Calculated properties

SevenNet-0 (machine-learned potential) gives a neutral missing Sb atom (v_{Sb}) (4-fold site) in Ba2Pd4SnSb3 [P-4m2] (30-atom supercell, elemental reference states) an energy of formation of 1.46 eV.